* tetragonal strontium titanium trioxide (space group I4/mcm), Cu at the Ti position, charge -1, spin 1, about C1 symmetry, nucleus: Sr with 12 O at 2.67 to 2.87 Å, 3.34 Å from the atom with the most spin, mean of 6 alike: HSE06 hybrid DFT (remark: some of the distortion may be the host's own; the isotropic part lacks core polarization) isotropic ⁸⁷Sr hyperfine coupling constant 0.49 MHz, b(⁸⁷Sr) (hyperfine convention A∥ = a + 2b) -0.04 MHz